Computed values

Cu₂GeO₃ (Cc, no. 9) was studied in r²SCAN, where its V/N equals 12.4 Å^3/atom. In₂AlBSb₄ (P4̄2m, no. 111) was studied in PET-MAD-S 1.6 (machine-learned potential), where its V/N equals 28.6 Å^3/atom. Co₄PdPt₃ (I4/mmm, no. 139) was studied in EAM (force field), where its Debye temperature from elastic constants equals 302.0 K. Rb2ThPbSeS3 (Pm) was studied in r2SCANh+SOC, where its computed electronic band gap equals 2.65 eV.